- a-Ta₂O₅ functionalized with OH at 4.7 groups/nm², Ta atom (in Cl3Ta; bonded to 3 Cl, and to 3 O of the surface) of the adsorbed product of the step O-H* + O-TaCl4* → (O)2TaCl3* + HCl (earlier: TaCl5 binds at O-H and loses Cl as HCl), surface coverage 0.79 nm⁻²: r2SCAN+rVV10 (remark: one small patch, and a learned potential made the glass; the surface is metastable, as it has a lower form; the product may have lower forms) shortest bond length Ta-Cl 2.30 Å, longest bond length Ta-Cl 2.43 Å, shortest bond length Ta-O (to the surface) 1.92 Å, longest bond length Ta-O (to the surface) 2.15 Å, height above the adsorbate-free surface's top heavy atom 0.1 Å